Computed values

Q: What does PBEsol give for Hf2ZrSi3N8 (P1)?
A: The average distance between Hf and its 4 nearest neighbours is 2.084 angstrom.